First-principles data

ωB97M-V//ωB97X-D3(BJ) run on gaseous RuH(PF3)3, name: hydridotris(trifluorophosphine)ruthenium finished: Ru 4d share of the extra electron's orbital in the relaxed anion = 60 %, P 3p share of the extra electron's orbital in the relaxed anion = 17 %, P 3s share of the extra electron's orbital in the relaxed anion = 10 %, F 2p share of the extra electron's orbital in the relaxed anion = 7 %, share of the extra electron's orbital in the relaxed anion that lies outside the free atoms' occupied shells = 5 %, root-mean-square radius of the extra electron's orbital in the relaxed anion = 1.7 Å
ωB97M-V//ωB97X-D3(BJ) run on gaseous RuOBr3, name: tribromooxoruthenium finished: Ru 4d share of the extra electron's orbital in the relaxed anion = 60 %, Br 4p share of the extra electron's orbital in the relaxed anion = 31 %, O 2p share of the extra electron's orbital in the relaxed anion = 8 %, root-mean-square radius of the extra electron's orbital in the relaxed anion = 1.8 Å
ωB97M-V//ωB97X-D3(BJ) run on gaseous Ru(Me-amd)2, name: bis(N,N'-dimethylacetamidinato)ruthenium (remark: more diffuse functions might bind the anion more) finished: Ru 4d share of the extra electron's orbital in the relaxed anion = 88 %, C 2p share of the extra electron's orbital in the relaxed anion = 10 %, root-mean-square radius of the extra electron's orbital in the relaxed anion = 1.5 Å
ωB97M-V//ωB97X-D3(BJ) run on gaseous Ru(acac)(CO)2, name: (acetylacetonato)dicarbonylruthenium finished: Ru 4d share of the extra electron's orbital in the relaxed anion = 77 %, Ru 5s share of the extra electron's orbital in the relaxed anion = 19 %, root-mean-square radius of the extra electron's orbital in the relaxed anion = 1.4 Å